{"compound": "Sr2GeI2", "space_group": "P21/m", "system": "temperature: 600, bands: hse06, carriers: holes, doping: 19", "method": "strained cells' stresses (r2SCAN+rVV10)", "longitudinal modulus, as AMSET was given it [GPa]": 48}
{"compound": "CdAsP", "space_group": "P41212", "system": "temperature: 600, bands: hse06, carriers: electrons, doping: 19", "method": "strained cells' stresses (r2SCAN)", "longitudinal modulus, as AMSET was given it [GPa]": 90}
{"compound": "Sb2TeSe2", "space_group": "Pnma", "system": "temperature: 600, bands: hse06, carriers: electrons, doping: 19", "method": "strained cells' stresses (r2SCAN+rVV10)", "longitudinal modulus, as AMSET was given it [GPa]": 34}
{"compound": "Cu2CdSiTe4", "space_group": "I-4", "system": "temperature: 600, bands: hse06, carriers: electrons, doping: 19", "method": "strained cells' stresses (r2SCAN)", "longitudinal modulus, as AMSET was given it [GPa]": 84}
{"compound": "Au2InAlTe4", "space_group": "I222", "system": "temperature: 600, bands: hse06, carriers: holes, doping: 19", "method": "strained cells' stresses (r2SCAN)", "longitudinal modulus, as AMSET was given it [GPa]": 29}
{"compound": "Cu2MgO4", "space_group": "I41/amd", "method": "strained cells' stresses (r2SCAN+U)", "longitudinal modulus, as AMSET was given it [GPa]": 122}
{"compound": "ZnSb2O4", "space_group": "P42/mbc", "system": "temperature: 900, carriers: holes, doping: 19", "method": "DFT (r2SCAN)", "longitudinal modulus, as AMSET was given it [GPa]": 79}
{"compound": "Au3NbTe4", "space_group": "Fmm2", "method": "strained cells' stresses (r2SCAN+rVV10)", "longitudinal modulus, as AMSET was given it [GPa]": 59}
{"compound": "AcP", "space_group": "Fm-3m", "system": "temperature: 600, bands: hse06, carriers: electrons, doping: 19", "method": "strained cells' stresses (r2SCAN+rVV10)", "longitudinal modulus, as AMSET was given it [GPa]": 131}
{"compound": "Li3Zr3TiNi4In3Pb", "space_group": "Cm", "system": "temperature: 300, bands: hse06, carriers: holes, doping: 19", "method": "strained cells' stresses (r2SCAN)", "longitudinal modulus, as AMSET was given it [GPa]": 208}
{"compound": "CuAu3Ga2Al2Te8", "space_group": "P-4", "system": "temperature: 600, bands: hse06, carriers: holes, doping: 19", "method": "strained cells' stresses (r2SCAN)", "longitudinal modulus, as AMSET was given it [GPa]": 84}
{"compound": "Sc3InO6", "space_group": "R3", "system": "temperature: 900, bands: hse06, carriers: electrons, doping: 19", "method": "strained cells' stresses (r2SCAN)", "longitudinal modulus, as AMSET was given it [GPa]": 295}
{"compound": "PbBiTe4", "space_group": "R-3m", "system": "temperature: 600, bands: hse06, carriers: holes, doping: 19", "method": "strained cells' stresses (r2SCAN+rVV10)", "longitudinal modulus, as AMSET was given it [GPa]": 53}
{"compound": "CaMg4SnBi2", "space_group": "Amm2", "method": "strained cells' stresses (r2SCAN)", "longitudinal modulus, as AMSET was given it [GPa]": 63}
{"compound": "BaSn5S6", "space_group": "P21", "system": "temperature: 600, bands: hse06, carriers: holes, doping: 19", "method": "strained cells' stresses (r2SCAN+rVV10)", "longitudinal modulus, as AMSET was given it [GPa]": 64}
{"compound": "stannite CuZn2GaSe4", "space_group": "I-42m", "method": "strained cells' stresses (r2SCAN)", "longitudinal modulus, as AMSET was given it [GPa]": 110}